Computed values

## amorphous InGaO_x (In/Ga = 1/2), O atom (bonded to 3 Ga; 3.70 Å from the defect) at an O vacancy holding two H (charge +2; as one H on metal and a hydroxyl; the missing O was bonded to 4 Ga; nearest metals Ga at 1.8 Å, Ga at 2.0 Å, Ga at 2.2 Å, Ga at 2.2 Å and Ga at 3.3 Å)
DFT (r2SCAN) results
remark: not checked against measurements; a learned potential made the glass; without the cell's charged background, about 0.2 eV higher per unit of positive charge; with the core hole its sign may differ
initial-state O 1s core-level binding energy shift relative to the O average in the defect-free film: 0.11 eV
change in the atom's initial-state O 1s binding energy on introducing the defect: 0.30 eV

## wurtzite gallium nitride, N-on-Ga antisite, charge +1, spin 1/2, about C3v symmetry, nucleus: Ga with 4 N at 1.95 to 1.97 Å, 5.57 Å from the atom with the most spin
PBEsol on HSE06 geometries results
remark: the isotropic part lacks core polarization
A_iso(⁶⁹Ga): -4.27 MHz
axial hyperfine coupling constant b of ⁶⁹Ga (with A∥ = a + 2b): 0.30 MHz

## exchange reaction NbCl5(g) + Si2H6(g) → NbHCl4(g) + SiH3SiH2Cl(g)
transition-state theory with Eckart tunneling on CCSD(T)//ωB97X-D3(BJ) results
remark: not checked against measurements; its basis overbinds saddles with such heavy atoms, so the barrier is probably too low
common logarithm of the high-pressure limiting rate coefficient in cm³ molecule⁻¹ s⁻¹ at 100 °C: -24.6
common logarithm of the high-pressure limiting rate coefficient in cm³ molecule⁻¹ s⁻¹ at 200 °C: -22.4
common logarithm of the high-pressure limiting rate coefficient in cm³ molecule⁻¹ s⁻¹ at 300 °C: -21.0
common logarithm of the high-pressure limiting rate coefficient in cm³ molecule⁻¹ s⁻¹ at 400 °C: -19.9

## α-quartz silica (P3221, No. 154), complex formed by a missing O atom and a substitutional C impurity at the Si site, charge +1, spin 1/2, about C1 symmetry, nucleus: O with 2 Si at 1.62 Å, 1.62 Å from the atom with the most spin, the lower in isotropic coupling's size of 2 such
DD-PBE0 on HSE06 geometries results
remark: this charge is never the stable one
isotropic part of the ¹⁷O hyperfine tensor: -87.0 MHz
¹⁷O dipolar hyperfine coupling T (A∥ = a_iso + 2T): -7.09 MHz
¹⁷O NQCC: -5.54 MHz
Voronoi spin population of the atom: 0.051 electrons

## N_O defect in melt-quenched amorphous InGaZnO4 (quench rate: 270 K/ps), on a fourfold-coordinated O site with Ga (1.90, 2.04 Å) and In (2.12, 2.30 Å) neighbors in the defect-free host
DFT (r2SCAN) results
remark: a learned potential made the glass; not checked against measurements, and a related check on crystals missed; one site in one model
reaction energy for filling the oxygen vacancy with ½N2 (charge state 0 → -1, Fermi level at the CBM, negative if favorable): 0.25 eV
reaction energy for filling the oxygen vacancy with ½N2 (charge state +2 → -1, Fermi level at the CBM, negative if favorable): 1.65 eV

## Si(100)-(2×1), with one H on each dimer atom, Cl atom (bonded to Nb; Cl-Nb 2.33 Å; one of 4 alike) of intact adsorbed NbCl5, coverage 0.85 per nm²
HSE06 ΔSCF on r2SCAN+rVV10 geometries results
remark: its lab check passed, but had no case like this; less sure, as electrons probably drifted into a level that the hole pulls down
Cl 2p3/2 core-electron binding energy (CEBE) from the adsorbate-free substrate's vacuum level on a scale anchored to one measured line: 203.74 eV

## amorphous Al2O3 with 7.2 × 10¹⁴ F atoms/cm², aniline adsorbed, slab cell with a surface area of 1.11 nm²
r2SCAN+rVV10 results
remark: not checked against measurements; includes a rearrangement of the surface; one patch of a glass that a learned potential made; the slab has a lower form
energy change on adsorption of the intact molecule (negative if bound): -2.01 eV

## GaAs (gallium arsenide) (F-43m, No. 216), ordered alloy with Sb on 1 of 8 As sites, charge-neutral Ga8As7Sb cell with F-43m symmetry, sheared on the (111) plane in the [11-2] direction, remaining stresses relaxed to zero
DFT (PBEsol) results
true stress in shear at 21% strain: 4.37 GPa
true stress in shear at 24.5% strain: 4.53 GPa
true stress in shear at 28% strain: 4.49 GPa
true stress in shear at 31.5% strain: 4.39 GPa

## alpha-Ga2O3 (R-3c), interstitial Li
hybrid DFT (HSE06) results
nearest-neighbor Li-O distance (charge state +1): 1.99 Å

## Al4Ca (I4/mmm, No. 139), stoichiometric composition
r2SCAN + transition-state theory with r2SCAN vibrations results
remark: this method missed its lab check on diffusion in compounds; a lower path may exist
activation energy for net-transport (non-tracer) diffusion of Al in the basal plane at 300 °C: 0.81 eV
log10[D_Al (cm² s⁻¹)] for net mass transport, not tracer diffusion, at 100 °C, ⊥ c: -14.6
log10[D_Al (cm² s⁻¹)] for net mass transport, not tracer diffusion, at 300 °C, ⊥ c: -10.8
log10[D_Al (cm² s⁻¹)] for net mass transport, not tracer diffusion, at 400 °C, ⊥ c: -9.7
D0 of Al for net transport (not tracer), ⟂ c: 0.0002 cm²/s
ΔV* for Al diffusion ⊥ c (net transport, not tracer): 0.12 atomic volumes

## gas-phase dissociative ionization e⁻ + AlMe2(NHMe) → AlMe2⁺ + NHMe + 2 e⁻
B2GP-PLYP-D3(BJ)//ωB97X-D3(BJ) results
remark: not checked against measurements
minimum energy thermochemically required for the reaction at 0 K: 10.43 eV

## bare β-Si3N4(0001), band of the N-C stretch of CH2 bonded to C and N (mixed with the rock of CH3 bonded to C; the 3rd highest in wavenumber of 3 such; one mode per cell) at the reacting site after the step Hf(NEtMe)4 → Hf(NEtMe)3* + NEtMe*, 1.5 nm² cell
rev-vdW-DF2 results
remark: such values missed their lab check in r2SCAN+rVV10; the product may have lower forms
harmonic normal-mode frequency: 802 cm^-1